r2SCAN molecular dynamics run on clean TiN(100) after substituting O for N at 5.6 nm⁻², recoil ejection of TiO2 from the surface, outward-normal kick to the whole TiO2 group incl. shared ligands, 3 Ti-N and 8 O-Ti bonds to the surface, Ti 0.27 Å below the highest atom, 0.71 nm² cell, 0 K, one trajectory, 17.42 eV recoil finished: kinetic energy of TiO2 along the surface normal at t = 8.35 fs = 15.69 eV, kinetic energy of TiO2 along the surface normal at t = 17.23 fs = 13.24 eV, kinetic energy of TiO2 along the surface normal at t = 26.5 fs = 10.26 eV, kinetic energy of TiO2 along the surface normal at t = 36.37 fs = 7.54 eV, kinetic energy of TiO2 along the surface normal at t = 50.58 fs = 5.55 eV, kinetic energy of TiO2 along the surface normal at t = 63.08 fs = 4.68 eV